Ta2O5 (Cmmm), N substituting for O (site 2 of 3), 20% N; DFT (PBE) (remark: doubtful); b lattice parameter: 13.25 Å
TiSi2O6 (C222), Sb substituting for Si, 25% Sb; DFT-LDA (remark: doubtful); b lattice parameter: 9.540 Å; average nearest-neighbor distance at the 4-coordinate dopant site: 1.963 Å; ΔV$_{atom}$/V$_{atom}$: 9.046 %
WCSe (Pmn2$_{1}$); PBE+D3(BJ) (remark: doubtful); b lattice parameter: 6.330 Å
Al2SeS, sheet; DFT (PBEsol) (remark: doubtful); b lattice parameter: 9.920 Å; average nearest-neighbor distance ⟨d$_{NN}$⟩: 2.364 Å
Al$_{4}$Ga$_{2}$Se$_{3}$S$_{3}$, isolated sheet; DFT (PBE) (remark: doubtful); b lattice parameter: 19.20 Å
GeSe, sheet; DFT (PBE) (remark: doubtful); b lattice parameter: 4.296 Å
selenium monosulfide (C2); PBE+D3(BJ) (remark: doubtful); b lattice parameter: 4.159 Å; unit-cell edge length c: 7.207 Å
ordered Sn$_{0.1}$Si$_{0.4}$Ge$_{0.5}$ (Cm), Si-site Sb (site 1 of 4), sublattice concentration 1/12; DFT (PBEsol); b lattice parameter: 4.061 Å; average nearest-neighbor distance at the 4-coordinate dopant site: 2.652 Å; ΔV$_{atom}$/V$_{atom}$: 2.593 %
dicopper oxide (Cmme), O-site N, +2.4% equibiaxial strain parallel to (110), N doping level 25%; DFT (PBE); b lattice parameter: 6.239 Å; unit-cell edge length c: 4.412 Å; average nearest-neighbor distance at the 4-coordinate dopant site: 1.834 Å; ΔV$_{atom}$/V$_{atom}$: -1.340 %
Ti2STe2Se, sheet; DFT-LDA (remark: doubtful); b lattice parameter: 12.22 Å